Computed values

Crystal & Space group & Case & Method & Result \\
\hline
trigonal ScAgP2S6 & No. 163 & 2D slab, 2 layers & DFT-LDA & ionization energy 6.3 eV \\
KCl & - & (110) film, about 9 Å thick, with Na for the outermost K & GGA-PBEsol & mean distance to the nearest neighbour 2.835 Å; height between the outermost atoms 6.214 Å; distance from a replaced site to the nearest atom of the rest of the film 2.722 Å \\